Q: What does r²SCAN give for cleavage through a sheet of interstitial He in the (100) plane of Mo (space group Im-3m) (2.52 He per nm² or 1 per 4 primitive cells of the plane, neutral cell, cut between atomic planes 1.58 Å apart) (remark: r2SCAN probably overstates the clean faces' magnetism)?
A: The traction (at a rigid opening of 0.25 Å) is 22.3 GPa, the traction (at a rigid opening of 0.45 Å) is 29.5 GPa, the traction (at a rigid opening of 0.65 Å) is 31.4 GPa, the traction (at a rigid opening of 0.9 Å) is 29.3 GPa, the traction (at a rigid opening of 1.4 Å) is 21.4 GPa and the traction (at a rigid opening of 2.2 Å) is 10.2 GPa.

Task: estimate the r²SCAN result for cleavage along a (0001) plane doped with In at Ru sites in Ru (space group P6₃/mmc) (3.95 In per nm² or 1 per 4 primitive cells of the plane, neutral cell, cut between atomic planes 2.13 Å apart) (remark: r2SCAN probably overstates the clean faces' magnetism).
Answer: traction (at a rigid opening of 0.25 Å) 27.1 GPa, traction (at a rigid opening of 0.45 Å) 32.0 GPa, traction (at a rigid opening of 0.54 Å) 32.4 GPa, traction (at a rigid opening of 0.65 Å) 31.8 GPa, traction (at a rigid opening of 0.9 Å) 27.7 GPa and traction (at a rigid opening of 1.4 Å) 16.9 GPa

Task: estimate the r²SCAN result for cleavage along a (111) plane doped with Fe at Rh sites in Rh (space group Fm3̄m) (4.0 Fe per nm² or 1 per 4 primitive cells of the plane, neutral cell, cut between atomic planes 2.19 Å apart) (remark: r2SCAN probably overstates the clean faces' magnetism).
Answer: traction (at a rigid opening of 0.25 Å) 28.5 GPa, traction (at a rigid opening of 0.45 Å) 33.9 GPa, traction (at a rigid opening of 0.65 Å) 32.2 GPa, traction (at a rigid opening of 0.9 Å) 26.8 GPa, traction (at a rigid opening of 1.4 Å) 15.3 GPa and traction (at a rigid opening of 2.2 Å) 5.17 GPa

Q: What does r²SCAN give for (101̄0) cleavage with C occupying interstitial sites on the fracture plane in TaN (space group P6̄m2) (WC-type structure, 2.95 C per nm² or 1 per 4 primitive cells of the plane, neutral cell, cut between atomic planes 1.70 Å apart, with N outermost on one side and Ta on the other) (remark: r2SCAN probably overstates the clean faces' magnetism)?
A: The traction (at a rigid opening of 0.25 Å) is 52.6 GPa, the traction (at a rigid opening of 0.41 Å) is 58.6 GPa, the traction (at a rigid opening of 0.45 Å) is 58.4 GPa, the traction (at a rigid opening of 0.65 Å) is 51.2 GPa, the traction (at a rigid opening of 0.9 Å) is 31.3 GPa and the traction (at a rigid opening of 1.4 Å) is 7.72 GPa.

Task: estimate the r²SCAN result for cleavage on the (110) plane of CeO2 (space group Fm-3m) (fluorite-type structure, cut between atomic planes 1.92 Å apart, with Ce and O outermost on both sides).
Answer: traction (at a rigid opening of 0.15 Å) 12.0 GPa, traction (at a rigid opening of 0.3 Å) 18.0 GPa, traction (at a rigid opening of 0.45 Å) 20.1 GPa, traction (at a rigid opening of 0.52 Å) 20.3 GPa, traction (at a rigid opening of 0.6 Å) 20.1 GPa and traction (at a rigid opening of 0.8 Å) 18.2 GPa

Task: estimate the r²SCAN result for (101̄0) cleavage with H occupying interstitial sites on the fracture plane in GaN (space group P6₃mc) (wurtzite structure, 3.02 H per nm² or 1 per 2 primitive cells of the plane, neutral cell, cut between atomic planes 1.84 Å apart, with Ga and N outermost on both sides).
Answer: traction (at a rigid opening of 0.25 Å) 24.2 GPa, traction (at a rigid opening of 0.45 Å) 27.7 GPa, traction (at a rigid opening of 0.65 Å) 25.9 GPa, traction (at a rigid opening of 0.9 Å) 20.1 GPa, traction (at a rigid opening of 1.4 Å) 7.73 GPa and traction (at a rigid opening of 2.2 Å) 2.03 GPa

Q: What does r²SCAN give for (101) cleavage of IrO₂ (space group P4₂/mnm) (rutile-type structure, cut between atomic planes 0.99 Å apart, with O outermost on both sides)?
A: The traction (at a rigid opening of 1.05 Å) is 20.0 GPa, the traction (at a rigid opening of 1.4 Å) is 10.0 GPa, the traction (at a rigid opening of 1.9 Å) is 3.88 GPa, the traction (at a rigid opening of 2.6 Å) is 1.15 GPa and the traction (at a rigid opening of 3.6 Å) is 0.16 GPa.

Task: estimate the r²SCAN result for (310) cleavage of C (space group Fd3̄m) (a cut that shares one atomic plane's atoms between the two sides) (remark: this cut was chosen for its relaxed work, and a flat one may break fewer bonds).
Answer: traction (at a rigid opening of 1.05 Å) 74.9 GPa, traction (at a rigid opening of 1.4 Å) 38.8 GPa, traction (at a rigid opening of 1.9 Å) -1.02 GPa, traction (at a rigid opening of 2.6 Å) 0.79 GPa and traction (at a rigid opening of 3.6 Å) 0.49 GPa

Task: estimate the PBEsol result for cleavage along a (0001) plane doped with Ta at Co sites in Co (space group P6₃/mmc) (4.78 Ta per nm² or 1 per 4 primitive cells of the plane, neutral cell, cut between atomic planes 1.98 Å apart).
Answer: traction (at a rigid opening of 0.25 Å) 27.9 GPa, traction (at a rigid opening of 0.45 Å) 35.1 GPa, traction (at a rigid opening of 0.55 Å) 35.8 GPa, traction (at a rigid opening of 0.65 Å) 35.2 GPa, traction (at a rigid opening of 0.9 Å) 30.8 GPa and traction (at a rigid opening of 1.4 Å) 18.9 GPa

Q: What does r²SCAN give for (101̄0) cleavage of LiNbO₃ (space group R3c) (LiNbO3-type structure, a corrugated cut whose sides interlock by 0.24 Å, with O outermost on one side and Li and O on the other)?
A: The traction (at a rigid opening of 0.15 Å) is 20.1 GPa, the traction (at a rigid opening of 0.3 Å) is 30.9 GPa, the traction (at a rigid opening of 0.45 Å) is 35.8 GPa, the traction (at a rigid opening of 0.55 Å) is 36.4 GPa, the traction (at a rigid opening of 0.6 Å) is 36.3 GPa and the traction (at a rigid opening of 0.8 Å) is 33.6 GPa.